DFT results

Interstitial H in TiAlN2 (space group I41/amd) (another low site, H next to 1 N, 0.90 Å from the nearest ideal N site) was studied in r2SCAN, where its minimum H-N distance equals 1.04 angstrom. An interstitial hydrogen atom in MoN (space group #62) (competing low-energy geometry, H–N coordination number 1, d(H–nearest ideal N site) = 1.08 Å) was studied in r2SCAN, where its minimum H-N distance equals 1.06 angstrom.